{"formula": "BiCuSF₂", "sg": "No. 63", "case": "(130) slab, outermost layer S, subsurface Bi", "xc": "DFT (r2SCAN)", "surface energy [J/m2]": 0.36}
{"formula": "Zr₃C₂N", "sg": "No. 164", "case": "(10-12) slab, outermost layer Zr₃C₂N, subsurface Zr₃C₂N", "xc": "DFT (r2SCAN)", "surface energy [J/m2]": 1.64}